{"formula": "CdZn2O3", "sg": "Cc", "case": "(010) facet, thickness t = 15.1 Å", "xc": "HISS", "calculated smallest direct gap [eV]": 2.721}
{"formula": "In3Al2P4As", "sg": "Imm2", "xc": "HSE06", "calculated smallest direct gap [eV]": 2.024}
{"formula": "SrNiF6", "sg": "R-3m", "xc": "r2SCAN-L", "calculated smallest direct gap [eV]": 1.831}
{"formula": "HfSeTe", "sg": "P21/m", "case": "two-dimensional (2D) nanosheet, 2-layer", "xc": "HSEsol", "calculated smallest direct gap [eV]": 0.561}
{"formula": "ZrPt2Se5Te", "sg": "Cm", "case": "sheet, 1 layer", "xc": "HSEsol", "calculated smallest direct gap [eV]": 1.443}
{"formula": "SrPbSe2", "sg": "R-3m", "case": "(11-20) facet, thickness t = 4.4 Å", "xc": "r2SCAN", "calculated smallest direct gap [eV]": 2.774}
{"formula": "Pb4S3Se", "sg": "P21/m", "case": "(001) surface, 11.9 Å film", "xc": "HSE06", "calculated smallest direct gap [eV]": 1.803}
{"formula": "CuVO3", "sg": "Cm", "case": "(010) facet, thickness t = 11.0 Å", "xc": "PBEsol", "remark": "doubtful: the gap is so narrow that the bands may be crossed or inverted", "calculated smallest direct gap [eV]": 0.119}
{"formula": "Pb4SnSeTe4", "sg": "I4mm", "case": "(110) surface, 6.4 Å film", "xc": "HSE06", "calculated smallest direct gap [eV]": 1.241}
{"formula": "NaAlSe2", "sg": "C2/m", "xc": "HSE06", "calculated smallest direct gap [eV]": 3.623}
{"formula": "YS2", "sg": "P21/c", "case": "(001) surface, 3.9 Å film", "xc": "TM", "calculated smallest direct gap [eV]": 2.727}
{"formula": "In5GaAs2Sb4", "sg": "C2", "case": "(100) facet, thickness t = 20.1 Å", "xc": "r2SCAN+D3(BJ)-ATM", "calculated smallest direct gap [eV]": 0.324}
{"formula": "LaHS2", "sg": "P21/m", "case": "(100) facet, thickness t = 15.6 Å", "xc": "PBEsol", "calculated smallest direct gap [eV]": 2.638}
{"formula": "La3ScO6", "sg": "Amm2", "case": "(010) facet, thickness t = 18.7 Å", "xc": "r2SCAN", "calculated smallest direct gap [eV]": 3.466}
{"formula": "GaAlN2", "case": "thin film exposing the (010) face, approx. thickness 8 Å, In instead of the outermost Ga", "xc": "LDA", "calculated smallest direct gap [eV]": 1.583}
{"formula": "CaZnAsH", "sg": "R-3m", "case": "(11-20) facet, thickness t = 4.1 Å", "xc": "PBEsol", "calculated smallest direct gap [eV]": 1.813}
{"formula": "Ca3HfZr2N6", "sg": "C2/m", "case": "(100) facet, thickness t = 7.0 Å", "xc": "HSE06", "calculated smallest direct gap [eV]": 1.769}
{"formula": "KCuTe", "sg": "P63/mmc", "case": "(11-20) facet, thickness t = 8.8 Å", "xc": "HSE12s", "calculated smallest direct gap [eV]": 2.569}
{"formula": "CaMg5Se6", "sg": "C2/m", "case": "(010) facet, thickness t = 11.7 Å", "xc": "HSE06", "calculated smallest direct gap [eV]": 1.909}
{"formula": "dimagnesium silicide", "sg": "Fm-3m", "case": "(311) facet, thickness t = 11.4 Å", "experimental value": "bulk Mg2Si (Fm-3m): smallest direct gap = 2.17 eV", "xc": "HSE06", "calculated smallest direct gap [eV]": 0.454}
{"formula": "GeSi3", "sg": "I-42d", "case": "(110) facet, H-terminated 3.9 Å slab", "xc": "HSEsol+SOC", "calculated smallest direct gap [eV]": 2.808}
{"formula": "lanthanum(III) oxide", "sg": "R-3c", "case": "(0001) facet, thickness t = 10.3 Å", "experimental value": "La2O3 (C-form, Ia-3): optical gap = 5.6 eV (film, onset of strong absorption, UV absorption edge)", "xc": "HSE06", "calculated smallest direct gap [eV]": 2.939}
{"formula": "SrScCuTe3", "sg": "P21/m", "case": "(010) facet, thickness t = 6.3 Å", "xc": "HSE06", "calculated smallest direct gap [eV]": 1.279}
{"formula": "YGaI4", "sg": "C2/m", "case": "two-dimensional (2D) nanosheet, 1L", "xc": "r2SCAN+rVV10", "calculated smallest direct gap [eV]": 1.667}